Na3Ni11Co3O28 (P1, #1) by r²SCAN+rVV10 → total magnetic moment per atom 0.0 μB/atom
Rb3Mg2PbBi3 (Cmme) by r²SCAN+rVV10 → total magnetic moment per atom 0.0 μB/atom
YRh2Ga2 (I4/mmm, #139) by r2SCAN meta-GGA → volumetric mass density 8.18 g cm⁻³, cohesive energy E_c 5.02 eV atom⁻¹, DOS(E_F) 0.43 per eV per atom
Pa2Au (R-3m) by DFT (PBE) → atomic volume 24 Å3/atom